{"formula": "monoclinic ZrO₂", "case": "F_O–Fᵢ center, charge +1, spin 1/2, on the O site with 3 Zr at a mean 2.09 Å, about C1 symmetry, nucleus: Zr with 7 O at 2.06 to 2.32 Å and 1 F at 2.18 Å, 2.24 Å from the atom with the most spin", "xc": "HSE06 hybrid DFT", "remark": "the isotropic part lacks core polarization", "axial hyperfine parameter b of ⁹¹Zr (defined by A∥ = a + 2b) [MHz]": -1.27}
{"formula": "AuAl₂", "sg": "Fm3̄m, cubic", "case": "solute Zr atoms, rich limits set by the pure elements or spontaneous vacancies, ignoring other compounds", "xc": "r2SCAN meta-GGA", "remark": "this method missed its lab check", "activation energy for Al-vacancy-mediated diffusion at equilibrium under Au-rich conditions, referenced to the most stable site [eV]": 1.97, "equilibrium activation energy for diffusion by the Al vacancy mechanism, relative to its most stable site (Al-rich limit) [eV]": 2.70}
{"formula": "a shorted capacitor of polar (Pca21) ZrO2 (001) between Ti-ended TiN(111) electrodes", "case": "10 cation planes thick, rock-salt TiN strained to fit the film, abrupt single-domain model, polarization counted from cubic fluorite", "xc": "TASK on r²SCAN+rVV10 geometries", "remark": "the same calculation in r2SCAN+rVV10 missed its lab check; a band edge is near the Fermi level in r2SCAN+rVV10, so carriers may spill into the film; electrons in the film probably pin an interface's barrier; includes any change in the interface's bonding", "change in electron barrier height on polarisation reversal (pointing away from the electrode minus towards it) [eV]": 0.96}
{"formula": "monoclinic Ga₂O₃", "case": "Sr_Ga, charge +2, spin 3/2, on the Ga site with 6 O at a mean 2.00 Å, about Cs symmetry, nucleus: Ga with 4 O at 1.83 to 1.92 Å, 4.67 Å from the atom with the most spin, mean of 2 alike", "xc": "DD-PBE0 on HSE06 geometries", "remark": "a lower, rearranged state exists; a state with opposed spins is lower; the ground state is unsure; the sign means little, as η is near 1", "⁶⁹Ga nuclear quadrupole coupling eQV_zz/h [MHz]": 26.0}
{"formula": "gas-phase formation of GeCl₃OC(CH₃)(O) and HCl from GeCl₄ and CH₃C(O)OH by protonolysis", "xc": "PW6B95-D3(BJ)//ωB97X-D3(BJ)", "enthalpy change of the reaction at 298 K [kJ/mol]": 31.4}
{"formula": "amorphous indium gallium zinc oxide with an atomic ratio of In:Ga:Zn = 5:1:3", "case": "O atom (bonded to 2 In and 1 Ga; 2.82 Å from the defect) at interstitial H (charge -1; as H on metal; nearest metals In at 1.8 Å, In at 1.9 Å, Zn at 2.8 Å, Ga at 2.9 Å and Zn at 3.2 Å)", "xc": "LAK on r²SCAN geometries", "remark": "such values missed their lab check; a learned potential made the glass; usually not the lowest form at this charge", "¹⁷O quadrupolar coupling constant C_Q [MHz]": 4.82}
{"formula": "(Be, Zr)-codoped w-AlN with Be on 4.17% and Zr on 4.17% of cation sites", "case": "stress-free, one quasi-random Al44Be2Zr2N48 cell, uniform polarization reversal through the layered hexagonal structure", "xc": "HSE06 on r²SCAN+rVV10 geometries", "remark": "not checked against measurements", "energy barrier for polarization reversal [meV per formula unit]": 199.8}
{"formula": "amorphous oxide of Ga and Zn in the atomic ratio 5:1", "case": "Ga atom (with a share of the trapped electrons; neighbours O at 1.84, 1.89 and 2.04 Å; H at 2.20 Å; nearest metal Ga at 2.39 Å; 1.92 Å from the defect) at an O vacancy holding one H (charge -1; as H on metal; the missing O was bonded to 3 Ga; nearest metals Ga at 1.9 Å, Ga at 2.0 Å, Ga at 2.5 Å, Ga at 2.9 Å and Zn at 3.0 Å)", "xc": "r²SCAN ΔSCF", "remark": "not checked against measurements; a learned potential made the glass; metals trap two of the electrons; includes a lasting rearrangement of the glass; without the cell's charged background, about 0.2 eV higher per unit of positive charge", "Ga 2p chemical shift in binding energy, referenced to the average of all Ga sites in the defect-free film [eV]": -0.88}
{"formula": "reaction Ru(EtCp)(dmpd)* → Ru(CH3C(CH)CHC(CH2)CH3)(EtCp)* + H* on Ru(0001) precovered with 7.5 CO per nm²", "case": "1.59 nm² cell, dmpd: 2,4-dimethylpentadienyl", "xc": "harmonic transition-state theory on rev-vdW-DF2", "remark": "this method missed its lab check on clean surfaces' barriers; may be too fast, as any rise to the separated fragments isn't counted", "log10(k_f/s⁻¹) at 200 °C": 9.0, "log10(k_f/s⁻¹) at 300 °C": 9.7, "log10(k_f/s⁻¹) at 400 °C": 10.2}
{"formula": "α-cristobalite SiO₂(101) surface with 4.9 single silanol groups per nm²", "case": "band of the Si-O stretch of OH bonded to Hf and Si (one mode per cell) at the reacting site before the step O-HfI3* + NH3 → O-HfI2(NH2)* + HI (earlier: HfI4 binds at O-H and loses I as HI), 1.6 nm² cell", "xc": "DFT (PBEsol)", "remark": "such values missed their lab check in r2SCAN+rVV10; less sure, as it couples to atoms that were held", "harmonic vibrational frequency [1/cm]": 797}
{"formula": "vacancy-compensated Sr-doped Pca2₁ Hf₀.₅Zr₀.₅O₂, Sr on 3.12% of cation sites and vacancies on 1.56% of O sites", "case": "(001) film at 0% biaxial strain, one quasi-random Zr16Hf15SrO63 cell, lowest unconstrained path found for polarization reversal in 32 formula units", "xc": "r²SCAN+rVV10", "volume per cation site (TS) [Å^3]": 33.88, "calculated energy gap (at the transition state) [eV]": 4.14}
{"formula": "HfZrO4", "sg": "Pc", "case": "Al on Zr's site next to Y on Hf's site, polar orthorhombic phase, Hf and Zr in alternate (001) planes, charge -1, spin 1/2, about C1 symmetry, nucleus: Y with 7 O at 2.14 to 2.43 Å, part of the defect, 2.43 Å from the atom with the most spin", "xc": "PBEsol on HSE06 geometries", "remark": "this charge is never the stable one; the isotropic part lacks core polarization", "⁸⁹Y Fermi contact coupling a_iso [MHz]": 0.54, "anisotropic ⁸⁹Y hyperfine parameter b (A∥ = a + 2b) [MHz]": -0.53}
{"formula": "4H-SiC", "sg": "P63mc", "case": "B on C's site next to interstitial F, 4H polytype, charge -1, spin 1/2, on the quasi-cubic site of C, about Cs symmetry, nucleus: F with 3 Si at 1.88 to 1.93 Å and 1 B at 2.14 Å, part of the defect, 2.14 Å from the atom with the most spin", "xc": "HSE06 hybrid DFT", "remark": "this charge is never the stable one; in a test radical the isotropic part was over 25% off the all-electron value", "Fermi contact hyperfine constant for ¹⁹F [MHz]": 407, "axial component b of the fluorine-19 hyperfine interaction (A∥ = a_iso + 2b) [MHz]": 208}
{"formula": "Si–C bond oxidation by H₂SO₅ in aqueous solution for the Si(OH)₂F-CH₃ cluster model of low-k organosilicate glass", "case": "3 further explicit waters, etchant at 1 mol/L, its parts already together, multistep oxidation", "xc": "ωB97M-V/C-PCM//B3LYP-D4", "remark": "this method missed its lab check; probably too high, as this functional overestimates saddles with a long O-O bond", "overall free-energy barrier ΔG‡ (25 °C, largest climb from the reactants or any earlier minimum) [kJ/mol]": 140.8, "log10 of the Eyring rate constant per bond (s⁻¹) at 25 °C and 1 M preassociated etchant": -11.9}
{"formula": "polar orthorhombic (Pca21) Hf0.5Zr0.5O2 with Ag on 6.25% of the cation sites and compensating vacancies on 4.69% of the O sites", "case": "stress-free, one quasi-random Hf15Zr15Ag2O61 cell, lowest unconstrained path found for polarization reversal in 32 formula units", "xc": "HSE06 on r²SCAN+rVV10 geometries", "remark": "not checked against measurements; its saddle is one of uniform reversal", "energy barrier for polarization reversal [meV per formula unit]": 11.0}
{"formula": "amorphous oxide of Ga and Zn in the atomic ratio 1:1", "case": "Ga atom (neighbours O at 1.86, 1.89, 1.91, 1.91 and 2.28 Å; nearest metal Zn at 2.99 Å; 2.0 Å from the defect) at an O vacancy (charge +2; the missing O was bonded to 2 Ga and 1 Zn; nearest metals Zn at 1.8 Å, Ga at 2.0 Å, Ga at 2.4 Å, Ga at 3.0 Å and Zn at 3.2 Å)", "xc": "r2SCAN meta-GGA", "remark": "not checked against measurements; a learned potential made the glass; without the cell's charged background, about 0.2 eV higher per unit of positive charge; with the core hole its sign may differ", "Ga 1s binding energy shift without final-state effects, relative to the Ga average in the defect-free film [eV]": 0.45, "initial-state contribution to the Ga 1s binding energy shift, referenced to the same atom with no defect present [eV]": 0.72}
{"formula": "amorphous oxide of In and Ga in the atomic ratio 1:5", "case": "Ga atom (bonded to 4 O; 3.74 Å from the defect) at interstitial H (charge +1; as a hydroxyl; nearest metals Ga at 2.3 Å, Ga at 2.5 Å, Ga at 2.6 Å, Ga at 3.0 Å and Ga at 3.2 Å)", "xc": "HSE06 on r²SCAN geometries", "remark": "such values missed their lab check; a learned potential made the glass", "quadrupole interaction constant C_Q of the ⁷¹Ga nucleus [MHz]": 24.5}
{"formula": "wurtzite ZnO", "sg": "P6₃mc, hexagonal", "case": "Se_O, in its lowest form at each charge", "xc": "r2SCAN meta-GGA", "remark": "not checked against measurements", "lowest principal value of the defect elastic dipole, q = +2, Fermi energy at the valence-band maximum (expansion positive) [eV]": 13.7, "intermediate principal component of the defect elastic dipole in charge state +2, Fermi energy at the valence-band maximum, positive for a defect that expands the host [eV]": 23.3, "largest principal value of the elastic dipole tensor in charge state +2 with the Fermi level at the VBM (positive for lattice expansion) [eV]": 25.2}
{"formula": "Al₃Hf", "sg": "I4/mmm, tetragonal", "case": "self-supporting film (orientation (112), thickness 0.23 nm), D022 structure, 1 atomic layer", "xc": "RPBE on rescaled r²SCAN geometries", "remark": "this method missed its lab check on elements' work functions; the relaxation wasn't fully converged", "work function [eV]": 3.98}
{"formula": "β-ZrF4(100) with one added ZrF4 unit", "case": "ligand transfer F* + BCl3 → Cl* + BFCl2, which hands Cl to the added Zr atom (originally bonded to 6 F), 1.54 nm² cell", "xc": "rev-vdW-DF2//r²SCAN+rVV10", "remark": "not checked against measurements", "energy of the most strongly bound state found relative to the separated reactants [eV]": -0.65, "ΔE_reaction, most strongly bound state found to noninteracting products [eV]": 0.39}
{"formula": "surface-fluorinated monoclinic HfO₂(001) bearing 7.6 bridging fluorine atoms per square nanometer", "case": "F atom (in C4F5; bonded to C, and to Hf of the surface) of reacted hexafluorobutadiene (split into C4F5 (on Hf and O) and F (on Hf)), coverage 0.95 per nm²", "xc": "HSE06 ΔSCF on r²SCAN+rVV10 geometries", "remark": "its lab check passed, but had no case like this; one of several forms of this termination; the surface is metastable, as it has a lower form; other products may be lower", "F 1s binding energy (referenced to the vacuum level of the adsorbate-free surface, calibrated to one measured line) [eV]": 693.53}
{"formula": "zincblende GaP", "case": "Te_P–V_Ga center, charge -1, spin 1/2, about Cs symmetry, nucleus: Te with 3 Ga at 2.60 to 2.63 Å, part of the defect, 3.59 Å from the atom with the most spin", "xc": "HSE06 hybrid DFT", "remark": "rough, as it's sensitive to the k-mesh; the isotropic part lacks core polarization; in a test radical the isotropic part was over 25% off the all-electron value", "tellurium-125 principal hyperfine constant smallest in magnitude [MHz]": -78.6, "¹²⁵Te hyperfine coupling, principal component of middle absolute value [MHz]": -80.2, "¹²⁵Te A_zz (principal hyperfine value of largest magnitude) [MHz]": -126}
{"formula": "transition state of the gas-phase silylation Rh(MeCp)(chd) + SiH4 → Rh(SiH3)(chd) + MeCpH", "case": "singlet path; MeCpH: 1-methylcyclopentadiene, chd: 1,3-cyclohexadiene", "xc": "ωB97X-D3(BJ)", "Rh···C separation in the bond undergoing cleavage [Å]": 2.14, "MBO(Rh–C) for the breaking bond": 1.03, "H···Si separation in the bond undergoing cleavage [Å]": 2.23, "MBO(H–Si) for the breaking bond": 0.16, "bond-forming Rh···Si distance [Å]": 2.32, "MBO of the forming Rh–Si bond": 0.83}
{"formula": "reaction Ir(hfac)(CO)2* + O* → Ir(CF3C(O)CC(CF3)O)(CO)2* + OH* on Ir(211) precovered with 5.5 O per nm²", "case": "1.82 nm² cell, hfac: hexafluoroacetylacetonate", "xc": "rev-vdW-DF2", "remark": "this method missed its lab check on clean surfaces' barriers; the layer rearranges into a higher form than its reference, and a lower one may exist; the search may have missed a lower arrangement of the layer; the clean surface's cell may differ in width", "ΔE_a,app (covered − clean), with gas-phase reference states [eV]": 2.23}
{"formula": "alpha-GaN", "case": "Mn_Ga–V_N center, net spin 3 μB at charge +2 and 4 μB at charge +1", "xc": "DD-r²SCAN + one-dimensional multiphonon theory with HSE06 coupling", "remark": "from an extrapolated curve; such values missed their lab check badly, and real capture can be far faster", "direct multiphonon hole capture cross-section at 300 K, charge state +1 [cm²]": 1.1e-18}
{"formula": "(Ga, V) co-doped monoclinic HfO₂ (P21/c) with 9.38% Ga and 9.38% V on the cation sites", "case": "stress-free, one quasi-random Hf26Ga3V3O64 cell", "xc": "r²SCAN+rVV10", "remark": "not checked against measurements", "average high-frequency dielectric constant ε_∞": 4.85}
{"formula": "amorphous indium gallium zinc oxide with an atomic ratio of In:Ga:Zn = 2:3:1", "case": "O atom (bonded to 1 In, 1 Ga and 1 Zn at 1.84 to 2.07 Å), defect-free, quenched sample 4", "xc": "r²SCAN with semicore states", "remark": "such values missed their lab check; a learned potential made the glass", "¹⁷O quadrupolar coupling constant C_Q [MHz]": 5.25}
{"formula": "La₂Si₂O₇ with an amorphous structure", "case": "reaction Si-O + HF → Si-F + H-O of one molecule with one Si-O bond, at one 1.64 Å bond picked for a low product, with the attacked Si bonded to 4 O, and the leaving O to 1 Si and 2 La at angles of 96° and 108° to the bond", "xc": "r²SCAN+rVV10", "remark": "this method missed its lab check on reaction energies; a learned potential made the glass; other bonds change too; the search is unsure in glasses with a metal", "E(product) − E(empty glass) − E(free molecule) [eV]": -1.39}
{"formula": "cadmium-doped wurtzite ZnS (4.17% of cation sites)", "case": "stress-free, one quasi-random Zn46Cd2S48 cell, uniform polarization reversal through the layered hexagonal structure", "xc": "r²SCAN+rVV10", "remark": "this method missed its lab check; real films switch at far lower fields", "intrinsic E_c from the steepest slope of the path (forward) [MV/cm]": 33.8, "intrinsic switching field from the maximum slope of the energy path, backward [MV/cm]": 33.3}
{"formula": "amorphous indium gallium zinc oxide with an atomic ratio of In:Ga:Zn = 3:1:2", "case": "Ga atom (bonded to 4 O; 2.72 Å from the defect) at interstitial H (charge -1; as H on metal; nearest metals In at 1.8 Å, Zn at 2.0 Å, Ga at 2.7 Å, In at 2.8 Å and Zn at 2.9 Å)", "xc": "LAK on r²SCAN geometries", "remark": "such values missed their lab check; a learned potential made the glass; usually not the lowest form at this charge; includes a lasting rearrangement of the glass", "quadrupole interaction constant C_Q of the ⁷¹Ga nucleus [MHz]": 17.5}
{"formula": "splitting of an adsorbed H₂ molecule into 2 H adatoms on F-precovered Mo(110), F coverage 10.7 nm⁻²", "case": "1.12 nm² cell", "xc": "rev-vdW-DF2", "remark": "this method missed its lab check on clean surfaces' barriers; the layer has a lower arrangement that the search missed; any barrier to entering the layer is left out", "apparent activation barrier, referenced to the gas-phase reactant [eV]": -0.01}
{"formula": "boundary diffusion of interstitial F along the [001]-axis Σ5 (210) symmetric tilt grain boundary in CsCl-type NiAl", "xc": "RPBE", "remark": "not checked against measurements", "migration energy barrier in the [001] direction [eV]": 0.10, "migration energy barrier in the [12̄0] direction [eV]": 1.94, "excess migration barrier over bulk for the easiest direction [eV]": -0.20, "migration barrier in the easiest direction minus the bulk's, plus the segregation energy [eV]": -2.10}